Q: What does r2SCAN+rVV10 give for a free-standing (101) slab of polar orthorhombic (Pca21) Hf0.5Zr0.5O2 with 8 cation layers (polar axis along c, alternating Hf and Zr planes, 3 NH3 adsorbed per 37 Å² surface cell on each side) (remark: not checked against measurements; it may have no barrier to the lower form; only metastable)?
A: The distance between cation planes 1 and 2, counting from the positively polarised side is 1.522 Å, the distance between cation planes 2 and 3, counting from the positively polarised side is 1.932 Å, the distance between cation planes 3 and 4, counting from the positively polarised side is 1.799 Å, the distance between cation planes 4 and 5, counting from the positively polarised side is 1.837 Å, the distance between cation planes 5 and 6, counting from the positively polarised side is 1.852 Å and the distance between cation planes 6 and 7, counting from the positively polarised side is 1.900 Å.